Computed values

Within r2SCAN+D3(BJ), the Sn_Cu defect in tetragonal Pt₂CuAl in P4/mmm (1/8 substitution) is found to have a density of states within about 0.4 eV of the Fermi level of 0.219 states/eV per atom.
tetragonal Ti₂WAl in P4/mmm was studied in vdW-DF-cx, where its density of states within about 0.4 eV of the Fermi level equals 0.674 states/eV per atom.
The Pd_Rh defect in cubic MgScRhZn in F4̄3m (1/8 substitution) was studied in DFT (PBEsol), where its density of states within about 0.4 eV of the Fermi level equals 0.600 states/eV per atom.
monoclinic Sr₂HfBiO₆ in P2₁/c was studied in WC (remark: doubtful: a missing or small moment may come from starting with too little spin, or none), where its density of states within about 0.4 eV of the Fermi level equals 0.216 states/eV per atom.
Within DFT (r2SCAN), the Hg_In defect (site 1 of 2) in triclinic Pd₃InAs in P1 (1/6 substitution) is found to have a density of states within about 0.4 eV of the Fermi level of 0.374 states/eV per atom.
Within hybrid DFT (HSE06), VNbCSn in P-3m1 is found to have a density of states within about 0.4 eV of the Fermi level of 0.390 states/eV per atom.
Within DFT (r2SCAN), tetragonal Co₄MnAlGa₂ in P4/mmm is found to have a density of states within about 0.4 eV of the Fermi level of 0.633 states/eV per atom, a spin polarisation near the Fermi level of 18.37 %, a largest spin moment on one atom of 3.313 μB and an energy of mixing from Co2MnGa and Co2AlGa in the Fm-3m structure of 8.765 meV/atom.
orthorhombic SrMgZnGe₂ in F222 was studied in hybrid DFT (HSE06), where its density of states within about 0.4 eV of the Fermi level equals 0.221 states/eV per atom.
Within DFT (r2SCAN), the Cu_Ag defect in cubic Mg₂NiAg in Fm3̄m (1/8 substitution) is found to have a density of states within about 0.4 eV of the Fermi level of 0.410 states/eV per atom.
Within r2SCAN+SOC, the Sb_Ge defect in cubic BaAuGe in P2₁3 (1/8 substitution) is found to have a density of states within about 0.4 eV of the Fermi level of 0.450 states/eV per atom.
Within HSE03, the In_Au defect (site 1 of 2) in orthorhombic La₂Au₃Ag in Fmmm (1/18 substitution) is found to have a density of states within about 0.4 eV of the Fermi level of 0.635 states/eV per atom.
Within DFT-LDA, the O_F defect (5-fold site) in tetragonal CsAgF₃ in I4/mcm (with 8.33% oxygen) is found to have a density of states within about 0.4 eV of the Fermi level of 0.469 states/eV per atom.
Within DFT (PBEsol), orthorhombic Au₆InSn₃ in Cmc2₁ is found to have a density of states within about 0.4 eV of the Fermi level of 0.358 states/eV per atom, a shear modulus (Hill average) of 17.37 GPa, a Young's modulus (Hill average) of 49.12 GPa, a Poisson's ratio (Hill average) of 0.414, a longitudinal speed of sound in a polycrystal of 2.977 km/s and a transverse speed of sound in a polycrystal of 1.142 km/s.
YZnIn2 in P4/mmm was studied in SG4, where its density of states within about 0.4 eV of the Fermi level equals 0.377 states/eV per atom.
Within optB86b-vdW, Ir2Rh in I41/amd is found to have a density of states within about 0.4 eV of the Fermi level of 1.091 states/eV per atom.
The Ir_V[0] defect in tetragonal VMnIr₂ in P4/mmm (32 atoms per supercell) was studied in DFT (r2SCAN) (remark: doubtful), where its density of states within about 0.4 eV of the Fermi level equals 0.845 states/eV per atom, its spin polarisation near the Fermi level equals -18.84 %, its net spin moment of the cell equals 13.45 μB and its largest spin moment on one atom equals 3.222 μB.
The Au_Pt defect in orthorhombic RhPt₂ZnO₆ in Cmmm (1/6 substitution) was studied in DFT (r2SCAN), where its density of states within about 0.4 eV of the Fermi level equals 0.270 states/eV per atom and its spin polarisation near the Fermi level equals -7.55 %.
Within r2SCAN+rVV10, the Sb_Mn[0] defect (site 2 of 2) in tetragonal Mn₃Pd₁₂Sb in P4/mmm (32 atoms per supercell) is found to have a density of states within about 0.4 eV of the Fermi level of 0.604 states/eV per atom, a spin polarisation near the Fermi level of -7.91 %, a net spin moment of the cell of 24.22 μB and a largest spin moment on one atom of 4.345 μB.
Within HSEsol, the Fe_Ru defect in tetragonal La₂RuNi₃Si₄ in P4̄m2 (1/4 substitution) is found to have a density of states within about 0.4 eV of the Fermi level of 0.336 states/eV per atom.
The Te_Se defect (4-fold site) in trigonal Cr₄TiSe₈ in P3̄m1 (1/16 substitution) was studied in DFT-LDA, where its density of states within about 0.4 eV of the Fermi level equals 0.512 states/eV per atom, its spin polarisation near the Fermi level equals 61.16 %, its net spin moment of the cell equals 23.01 μB and its largest spin moment on one atom equals 3.288 μB.
The Zr_Hf defect (9-fold site) in orthorhombic Hf₃Ni₂Ge₃ in Cmcm (with 8.33% zirconium) was studied in DFT (PBEsol), where its density of states within about 0.4 eV of the Fermi level equals 0.536 states/eV per atom.
Co substituting for Cu in CuAl7 in P4/mmm (1 in 4) was studied in SOGGA11, where its density of states within about 0.4 eV of the Fermi level equals 0.376 states/eV per atom.
Within WC, trigonal BaPtBiO₆ in P312 is found to have a density of states within about 0.4 eV of the Fermi level of 0.614 states/eV per atom.
Within SOGGA, the Ir_Pt defect in tetragonal ZrCoPt₂ in P4/mmm (1/16 substitution) is found to have a density of states within about 0.4 eV of the Fermi level of 0.657 states/eV per atom, a spin polarisation near the Fermi level of -57.59 %, a net spin moment of the cell of 7.31 μB and a largest spin moment on one atom of 0.986 μB.
Within DFT (PBEsol), monoclinic Ta₃Mo₈ in C2/m is found to have a density of states within about 0.4 eV of the Fermi level of 0.493 states/eV per atom.
tetragonal Cr₂FeGaN in P4/mmm was studied in DFT (r2SCAN) (remark: doubtful: the cell may not be fully relaxed), where its density of states within about 0.4 eV of the Fermi level equals 0.741 states/eV per atom and its spin polarisation near the Fermi level equals -24.38 %.
The V_Sb[0] defect (site 1 of 4) in monoclinic Sb₈Se₃ in C2/m (44 atoms per supercell) was studied in BEEF-vdW, where its density of states within about 0.4 eV of the Fermi level equals 0.240 states/eV per atom.
Within HISS, the Cd_Bi defect (next to 8 Bi and 4 Sr) in tetragonal ordered Sr₀.₅Ca₀.₅Bi₃ in P4/mmm (1/24 substitution) (remark: doubtful) is found to have a density of states within about 0.4 eV of the Fermi level of 0.441 states/eV per atom.
The V_Cu[0] defect (site 1 of 7) in orthorhombic Cu₁₄ZnGe in Amm2 (48 atoms per supercell) was studied in DFT (r2SCAN), where its density of states within about 0.4 eV of the Fermi level equals 0.302 states/eV per atom.
The Ta_Ca defect (next to 6 Ge) in hexagonal CaInGe in P6₃/mmc (1/12 substitution) was studied in DFT (r2SCAN), where its density of states within about 0.4 eV of the Fermi level equals 0.286 states/eV per atom.
The Y_La defect (3-fold site) in orthorhombic La₅Pt₂Sn in Fmmm (1/20 substitution) was studied in DFT (r2SCAN), where its density of states within about 0.4 eV of the Fermi level equals 0.921 states/eV per atom.
The Cu_Ir[0] defect in tetragonal IrCuO₄ in I4₁md (24 atoms per supercell) was studied in DFT (r2SCAN), where its density of states within about 0.4 eV of the Fermi level equals 0.630 states/eV per atom.